{"compound": "pristine W(110)", "system": "reaction HfCp(NMe2)3 → C11H22HfN3* + H* (by C-H scission; HfCp(NMe2)3 = (cyclopentadienyl)tris(dimethylamido)hafnium) at a full inhibitor layer of (dimethylamino)dimethyl(octyl)silane (bound by SiMe2(nOct)(NMe2) → SiC11H26N* + CH3*; 1.3 per nm²), less one molecule per cell,, slab cell with a surface area of 1.48 nm²", "method": "r2SCAN+rVV10", "remark": "not checked against measurements; the inhibitors move aside, over an unknown barrier", "apparent barrier (transition state vs. separated reactants) [eV]": -1.31, "surface reaction barrier starting from the adsorbed state [eV]": 0.82, "change in transition-state energy on inhibition, inhibited minus uninhibited, most favourable site on each surface [eV]": 1.90, "ΔE_rxn (separated reactants → adsorbed products) [eV]": -2.56}
{"compound": "amorphous HfO2 with 6.7 OH/nm²", "system": "reaction HfCl4 → HfCl3* + Cl* at a full inhibitor layer of hexafluoroacetylacetone (enol) (bound by Hhfac + OH* → C5HO2F6* + H2O; 2.5 per nm²), less one molecule per cell,, 1.19 nm² supercell, gas pressure 10 Pa", "method": "transition-state theory on r2SCAN+rVV10", "remark": "not checked against measurements; one patch of a glass that a learned potential made; the product can fall back, so it assumes a further step that takes 1 s; the reference layer relaxed to a lower form; with estimated vibrations", "log10 of the site-normalized net reaction rate in s⁻¹ at 150 °C, with competing channels neglected": 3.3, "log10 of the site-normalized net reaction rate in s⁻¹ at 250 °C, with competing channels neglected": 2.7, "log10 of the site-normalized net reaction rate in s⁻¹ at 350 °C, with competing channels neglected": 1.8}